r²SCAN run on Ta [Im-3m], dilute Fe solute (remark: it replaces Ta) finished: solution enthalpy referenced to the pure solute element = 0.39 eV, solution enthalpy at the solid solubility limit = 0.58 eV, volume change of the host lattice = -7.3 Å³ per solute atom, magnetic moment m of the solute = 1.7 μB
r²SCAN run on Ba2IrO4 [I4/mmm, no. 139], dilute Si impurity (remark: it replaces Ir; with a chemical potential of -0.37 eV for the replaced atom) finished: solution enthalpy referenced to the pure solute element = -6.22 eV
r²SCAN run on Fe6Ge5 [C2/m, no. 12], dilute P impurity (remark: it replaces Ge; with a chemical potential of 0.0 eV for the replaced atom) finished: solution enthalpy referenced to the pure solute element = -0.49 eV
r²SCAN run on rock-salt titanium monocarbide, dilute substitutional vanadium impurity at the titanium site (remark: with a chemical potential of -1.96 eV for the replaced atom) finished: solution enthalpy referenced to the pure solute element = -1.20 eV
r²SCAN run on DyNi2Ga3 [P6/mmm, no. 191], dilute Te impurity (remark: it replaces Dy; with a chemical potential of -1.55 eV for the replaced atom) finished: solution enthalpy referenced to the pure solute element = 0.51 eV
r²SCAN run on HfCrP [Pnma], dilute Mn solute (remark: it replaces Cr; with a chemical potential of 0.0 eV for the replaced atom) finished: solution enthalpy referenced to the pure solute element = -0.06 eV
r²SCAN run on Ti5NiSb3 [P63/mcm, no. 193], dilute Si impurity (remark: it replaces Ni; with a chemical potential of -0.71 eV for the replaced atom) finished: solution enthalpy referenced to the pure solute element = -1.83 eV
r²SCAN run on ordered Hf0.5Ti0.5N [P4/mmm, no. 123], dilute Mn impurity (remark: it replaces Ti; with a chemical potential of -2.13 eV for the replaced atom) finished: solution enthalpy referenced to the pure solute element = 0.03 eV
r²SCAN run on AlB2-type tantalum diboride [P6/mmm, no. 191], dilute Au impurity (remark: it replaces B; with a chemical potential of -0.46 eV for the replaced atom) finished: solution enthalpy referenced to the pure solute element = 3.77 eV
r²SCAN run on Mn6Ge2B [P-62m], dilute Cu solute (remark: it replaces Mn; with a chemical potential of -0.09 eV for the replaced atom) finished: solution enthalpy referenced to the pure solute element = 0.51 eV
r²SCAN run on CoRu7 [P-6m2, no. 187], dilute Al impurity (remark: it replaces Ru; with a chemical potential of 0.0 eV for the replaced atom) finished: solution enthalpy referenced to the pure solute element = -1.03 eV
r²SCAN run on face-centered cubic metallic rhodium, dilute Ge impurity (remark: it replaces Rh) finished: solution enthalpy referenced to the pure solute element = -0.83 eV, solution enthalpy at the solid solubility limit = 0.57 eV, volume change of the host lattice = 0.3 Å³ per solute atom, strongest solute–vacancy binding energy among neighboring sites = 0.12 eV
r²SCAN run on Pt5InP [P4/mmm, no. 123], dilute Mn impurity (remark: it replaces In; with a chemical potential of -2.02 eV for the replaced atom) finished: solution enthalpy referenced to the pure solute element = -2.32 eV
r²SCAN run on Tm6Cu16Al7 [Fm-3m], dilute Se solute (remark: it replaces Al; with a chemical potential of -0.89 eV for the replaced atom) finished: solution enthalpy referenced to the pure solute element = -1.03 eV
r²SCAN run on VCr2C [Cmcm, no. 63], dilute Nb impurity (remark: it replaces V; with a chemical potential of -1.2 eV for the replaced atom) finished: solution enthalpy referenced to the pure solute element = -0.78 eV
r²SCAN run on A15 Nb3Al [Pm-3n], dilute Mn solute (remark: it replaces Al; with a chemical potential of -1.05 eV for the replaced atom) finished: solution enthalpy referenced to the pure solute element = -0.42 eV
r²SCAN run on TiW [Fd-3m, no. 227], dilute Mn impurity (remark: it replaces Ti; with a chemical potential of 0.0 eV for the replaced atom) finished: solution enthalpy referenced to the pure solute element = -0.04 eV
r²SCAN run on Cr3Si-type Mo3Al, dilute Sb impurity (remark: it replaces Al; with a chemical potential of -1.03 eV for the replaced atom) finished: solution enthalpy referenced to the pure solute element = 0.19 eV
r²SCAN run on alpha-tin [Fd-3m, no. 227], dilute Si impurity (remark: it replaces Sn) finished: solution enthalpy referenced to the pure solute element = 0.53 eV, solution enthalpy at the solid solubility limit = 0.53 eV, volume change of the host lattice = -17.9 Å³ per solute atom
r²SCAN+rVV10 run on hafnium pentatelluride (HfTe5) [Cmcm, no. 63], dilute Zr impurity (remark: it replaces Hf; with a chemical potential of -3.02 eV for the replaced atom) finished: solution enthalpy referenced to the pure solute element = -3.43 eV
r²SCAN run on hP12-tungsten diboride [P63/mmc, no. 194], dilute Si impurity (remark: it replaces B; with a chemical potential of -0.25 eV for the replaced atom) finished: solution enthalpy referenced to the pure solute element = 1.51 eV
r²SCAN run on Ta3Ni20B6 [Fm-3m], dilute Sc solute (remark: it replaces Ta; with a chemical potential of -1.67 eV for the replaced atom) finished: solution enthalpy referenced to the pure solute element = -2.23 eV
r²SCAN run on 4H-barium ruthenate, dilute Te impurity (remark: it replaces Ru; with a chemical potential of -1.73 eV for the replaced atom) finished: solution enthalpy referenced to the pure solute element = -0.55 eV
r²SCAN run on chromium metal (Cr) [Im-3m, no. 229], dilute Ag impurity (remark: it replaces Cr) finished: solution enthalpy referenced to the pure solute element = 1.80 eV, solution enthalpy at the solid solubility limit = 1.80 eV, volume change of the host lattice = 11.3 Å³ per solute atom, magnetic moment m of the solute = 0.2 μB